Computed values

r²SCAN0 gives orthorhombic Sc2LiAgHf2Se8 in Imm2, orthorhombic (remark: doubtful: it includes the strain energy of another functional's geometry) an excess enthalpy over a mechanical mixture of Imma ScLiHfSe4 and Imma ScAgHfSe4 of 1.146 meV atom⁻¹.